DFT (r2SCAN) gives thallium tantalum sulfide (TlTaS3) (space group Cmc21) a volumetric mass density of 6.31 g/cm³ and an E_coh per atom of 4.67 eV atom⁻¹.
DFT (r2SCAN) gives barium strontium uranium oxide (BaSr2UO6) (space group Pc) a volume of 16.8 Å³/atom.
r²SCAN+rVV10 predicts that intermetallic CaPt5 (space group P6/mmm) has a volumetric mass density of 15.68 g/cm³, an E_hull (compound itself excluded from the hull) of -14 meV/atom, an E_coh per atom of 6.02 eV atom⁻¹ and an electronic DOS g(E_F) of 0.51 per eV per atom.
DFT (r2SCAN) predicts that platinum rhodium oxide (PtRh2O5) (space group C2/c) has a magnetic moment per atom of 0.00 μ_B/atom.
r²SCAN+U gives Ba2V3O9·H2O (space group Cm) a volumetric mass density of 4.19 g/cm³ and an E_hull (compound itself excluded from the hull) of 38 meV/atom.
DFT (r2SCAN) predicts that LiScSiO4 (space group Cmcm) has a volumetric mass density of 3.28 g/cm³, an E_hull (compound itself excluded from the hull) of 31 meV/atom and an E_coh per atom of 6.29 eV atom⁻¹.
r²SCAN+U predicts that LiV4O8 (space group P1) has a magnetic moment per atom of 0.38 μ_B/atom.
r²SCAN+U gives rubidium titanium ruthenium oxide (Rb4TiRuO6) (space group Amm2) a magnetic moment per atom of 0.00 μ_B/atom.
r²SCANh gives cesium indium oxide (CsInO2) (space group R-3m) a formation enthalpy of -1.62 eV atom⁻¹.
DFT (PBEsol) predicts that hexagonal lithium manganese borate has a formation enthalpy of -2.02 eV atom⁻¹.
DFT (r2SCAN) predicts that barium protactinium oxide (BaPa2O6) (space group P-3m1) has a volumetric mass density of 8.64 g/cm³, an E_hull (compound itself excluded from the hull) of -24 meV/atom and an E_coh per atom of 7.33 eV atom⁻¹.
r²SCAN+D3 gives SbAs3Te6 (space group Pm) a volumetric mass density of 6.20 g/cm³ and an E_hull (compound itself excluded from the hull) of 21 meV/atom.